{"formula": "(0 0 1) CoGaAl2 surface", "sg": "Cmcm", "case": "Al termination above CoGa", "xc": "r²SCAN", "out-of-plane displacement of outer aluminum atoms (positive away from the slab centre) [Å]": -0.07}
{"formula": "(1 1 1) Fe2Al9 surface", "sg": "P2_1/c", "case": "Al termination above Al and 2 Al", "xc": "r²SCAN", "out-of-plane displacement of outer aluminum atoms (positive away from the slab centre) [Å]": -0.14}
{"formula": "(0 0 1) CePd2As2 surface", "sg": "I4/mmm", "case": "half a plane of Ce termination above As", "xc": "r²SCAN", "out-of-plane displacement of outer cerium atoms (positive away from the slab centre) [Å]": -0.45}
{"formula": "Sr2Mn3Sb2O2", "sg": "I4/mmm", "case": "(118) surface, ending in half a plane of Mn over SrSb", "xc": "r²SCAN", "out-of-plane displacement of outer manganese atoms (positive away from the slab centre) [Å]": -0.41}